Computed values

NiCaSb2(100) slab (space group P4/nmm), film 8.6 angstroms in thickness
functional: r²SCAN+rVV10
remark: doubtful
work function: 4.03 eV

Sn2Ba4SiGe9 (space group Cm)
functional: r²SCAN
remark: doubtful: it includes the strain energy of another functional's geometry
ΔH_f: -0.30 eV atom⁻¹

CrSrF6(11-20) slab (space group R-3m), film 7.1 angstroms in thickness
functional: r²SCAN
conduction band minimum below the vacuum level: 7.36 eV

InSr2 (space group P31m), Mg substitutional on In (6-fold site), 1/9 substitution
functional: MACE-MPA-0 (machine-learned potential)
remark: doubtful: it relaxed to a cell whose proportions differ from the given one's by over 8%
substitutional energy: 1.09 eV

RhKSe2 (space group R3m)
functional: revTPSS
remark: doubtful: it includes the strain energy of another functional's geometry
ΔH_f: -0.71 eV atom⁻¹

ordered PdIn0.75Al0.25(110) slab (space group P4/mmm), film 11.1 angstroms in thickness
functional: HSE06
density of electronic states g(E) within roughly 0.2 eV on either side of the Fermi level: 0.295 states/eV per atom

Rh6Mn2B(111) slab (space group Fm-3m), film 17.9 angstroms in thickness
functional: r²SCAN
density of electronic states g(E) within roughly 0.2 eV on either side of the Fermi level: 0.850 states/eV per atom
spin polarisation in the vicinity of the Fermi level: 23.14 %
largest local magnetic moment (spin contribution): 4.389 μ_B

GaBa2Se(001) slab (space group Cmcm), film 4.5 angstroms in thickness
functional: r²SCAN
conduction band minimum below the vacuum level: 1.74 eV

IrMoZrHf (space group F-43m)
functional: PBEsol
bulk elastic modulus: 200 GPa

InAlAsSb (space group P3m1), (11-20) surface, 4.3 Å film
functional: WC
E_vac − E_VBM: 5.21 eV

GeSi6C (space group Pmm2), neutral Si vacancy (site 4 of 6), 32-atom cell
functional: PBEsol
density of electronic states g(E) within roughly 0.4 eV on either side of the Fermi level: 0.151 states/eV per atom

Y4PdCu2Zn (space group R-3m), (11-20) surface, 4.9 Å film
functional: HSE06
remark: doubtful: it includes the strain energy of another functional's geometry
surface energy σ: 1.09 J m⁻²

VW2B2 (space group P4/mbm), Ti substituting for V, 1 in 6
functional: PBEsol
density of electronic states g(E) within roughly 0.4 eV on either side of the Fermi level: 0.447 states/eV per atom

GaFe5(010) slab (space group C2/m), film 8.0 angstroms in thickness
functional: PBEsol
work function: 4.90 eV

PdMgSrBa(11-20) slab (space group R3m), film 4.6 angstroms in thickness
functional: HSE06
work function: 2.44 eV

Al3Ti2 (space group P4/m), Ge substitutional on Al (next to 6 Al and 6 Ti), 1/24 substitution
functional: mBEEF
density of electronic states g(E) within roughly 0.4 eV on either side of the Fermi level: 0.548 states/eV per atom

TiSnSe2Te2 (space group P2/m)
functional: PBEsol+DMFT
highest long-lived on-site d-electron moment in the paramagnetic (PM) phase: 0.081 μ_B
maximum equal-time d-shell moment: 1.476 μ_B

Zn2Rh2Sr (space group I4/mmm), neutral Rh vacancy defect (4-fold site), calculated in a cell of 30 atoms
functional: PBEsol
density of electronic states g(E) within roughly 0.4 eV on either side of the Fermi level: 0.566 states/eV per atom

Zr2Hf3Ge3 (space group P63/mcm), Ga substitutional on Ge, 1/12 substitution
functional: r²SCAN
density of electronic states g(E) within roughly 0.4 eV on either side of the Fermi level: 0.466 states/eV per atom

Ca2Nb2O7 (space group C2/m), Bi substituting for Ca, 1 in 6
functional: r²SCAN+D3(BJ)
remark: doubtful: the result may have an error that comes from the set-up or the analysis
largest local magnetic moment (spin contribution): 0.182 μ_B

CsCuAs (space group C2/m), (010) surface, 4.1 Å film
functional: r²SCAN+SOC
remark: doubtful: it includes the strain energy of another functional's geometry
surface energy σ: 0.61 J m⁻²

face-centered cubic Rh
functional: r²SCAN
lattice parameter a: 3.800 Å
expt.: a = 3.804 Å (fcc, 298 K)

CaCo2P2 (space group P3221), As substituting for P, 5.56% As
functional: HSE06
calculated largest energy gap near the Fermi level: 0.700 eV
calculated E_gap (HOMO-LUMO): 0.700 eV

Ti4TaC5(001) slab (space group I4/m), film 8.7 angstroms in thickness
functional: r²SCAN
average nearest-neighbour interatomic distance: 2.123 Å
film thickness t from the outermost nuclear positions: 6.598 Å
minimum atomic pair distance r_min: 2.055 Å

ZrScSr2O6 (space group C2/m), F substitutional on O (3-fold site), 1/18 substitution
functional: r²SCAN
substitutional energy: -3.79 eV

Ga2AuPdCa, (100) surface slab, ca. 8 Å thick, in the ordered crystal's own setting, outermost Au sites occupied by Cu
functional: HSE06
density of electronic states g(E) within roughly 0.2 eV on either side of the Fermi level: 0.454 states/eV per atom

ordered In0.5Al0.5Se (space group R3m)
functional: r²SCAN
ΔH_f: -0.71 eV atom⁻¹

PdFeLa2O6 (space group R-3), Pt substitutional on Pd, 1/4 substitution
functional: r²SCAN
remark: not the ground state
density of electronic states g(E) within roughly 0.4 eV on either side of the Fermi level: 0.128 states/eV per atom
spin polarisation in the vicinity of the Fermi level: -95.97 %
total magnetization of the cell: 16 μ_B
largest local magnetic moment (spin contribution): 3.772 μ_B

Fe3Si (space group Fm-3m), Zn substitutional on Fe (next to 4 Fe and 4 Si), 1/24 substitution
functional: PBEsol
density of electronic states g(E) within roughly 0.4 eV on either side of the Fermi level: 0.867 states/eV per atom
spin polarisation in the vicinity of the Fermi level: 17.65 %
total magnetization of the cell: 35.26 μ_B
largest local magnetic moment (spin contribution): 2.508 μ_B

HfAsO4F (space group C2/m), neutral As vacancy defect, calculated in a cell of 28 atoms
functional: PBEsol
total magnetization of the cell: 1 μ_B
largest local magnetic moment (spin contribution): 0.534 μ_B

Au3Pd4Sc(100) slab (space group I4/mmm), film 6.1 angstroms in thickness
functional: PBEsol
work function: 4.87 eV

SnRuMn2(110) slab (space group F-43m), film 4.3 angstroms in thickness
functional: PBEsol
total magnetic moment per atom: 1.98 μB/atom